formula & space group & functional & average phonon broadening relative to mode frequency at 300 K from the BTE with the r2SCAN functional [%] \\
\hline
Sb8Te9 & R-3m & Boltzmann equation in r2SCAN+rVV10 & 3.07 \\
Ba4Ga2O7 & P21/c & Boltzmann equation in r2SCAN & 10.02 \\